[LAK] Al3CoPtRu [#99]: D(E) averaged from about 0.4 eV below to about 0.4 eV above EF = 0.300 states/eV per atom, spin polarisation in the vicinity of the Fermi level = 0.91 %, maximum site-projected spin moment = 0.850 Bohr magnetons
[DFT-r2SCAN] Cs4RhO4 [C2/m]: volume = 25 A^3/atom
[BEEF-vdW] SnSi2GeSe8 [C2]: electron effective mass = 0.81 m_0
[DFT-r2SCAN] Ni4Pt3PdFe4Co4 [#12]: D(E) averaged from about 0.4 eV below to about 0.4 eV above EF = 0.644 states/eV per atom, spin polarisation in the vicinity of the Fermi level = -60.27 %, maximum site-projected spin moment = 3.199 Bohr magnetons, ΔH_mix relative to CoFePdNi (P2/m) and CoFePtNi (P2/m) = -0.784 meV atom⁻¹
[HLE17] GeTe [P212121], sheet, 2 layers: IP = 5.9 eV
[DFT-HSE06] NaNpCO5 [Pmn21], neutral O vacancy (site 3 of 4), 32-atom cell (remark: doubtful): computed largest eigenvalue gap in the neighborhood of the Fermi level = 2.001 eV
[DFT-HSE06] MoLaN3 [#11] (remark: doubtful): hole effective mass (harmonic mean over directions) = 1.474 m_0
[MACE-MPA-0 (machine-learned potential)] AlZn2PdPt2Ti3 [#38]: K0 = 144 GPa